Simulation summary

formula, space group, method, result
rhombohedral Ba₃MgPtO₆, R-3c, r²SCAN, unsigned quadrupole coupling constant (QCC) of Mg 6.24 MHz; maximum magnesium nuclear quadrupole resonance (NQR) frequency 1.87 MHz; principal component of the electric field gradient at the oxygen site 11.3 ×10²¹ V/m²; (V_xx − V_yy)/V_zz at the O site 0.13; unsigned quadrupole coupling constant (QCC) of O 7.01 MHz; maximum oxygen nuclear quadrupole resonance (NQR) frequency 2.09 MHz
triclinic C₁₅H₂₁N₂P, P-1, r²SCAN+rVV10, average Bader charge of C -0.12 e; average Bader charge of H 0.09 e; average Bader charge of P 3.10 e; average Bader charge of N -1.56 e
Ag2MnCr2S6, C2/m, r²SCAN, m_e*[100] 1.3 mₑ; out-of-plane (⊥ ab) electron effective mass m* 2.6 mₑ; b-axis electron effective mass 3.5 mₑ
cubic Ra₂PbHfO₆, Fm-3m, HSE, theoretical VBM–CBM gap 3.47 eV
Ti2W, P21/m, r²SCAN, total spin mag. moment incl. SO coupling 0.50 μB per formula unit
hexagonal Y₃MnGa₃Ge₂, P-62m, r²SCAN, density of electronic states at ε_F 0.43 per eV per atom
orthorhombic Ti₂Rh₅Sn, Pbam, r²SCAN, principal component of the electric field gradient at the titanium site -1.33 ×10²¹ V/m²; (V_xx − V_yy)/V_zz at the Ti site 0.51; unsigned quadrupole coupling constant (QCC) of Ti 7.97 MHz; maximum titanium nuclear quadrupole resonance (NQR) frequency 1.66 MHz; principal component of the electric field gradient at the tin site 4.78 ×10²¹ V/m²; (V_xx − V_yy)/V_zz at the Sn site 0.33
hexagonal MgAg₂In, P6₃/mmc, r²SCAN, reflectance dip wavelength 700 nm; reflectance R(λ_dip) 62 %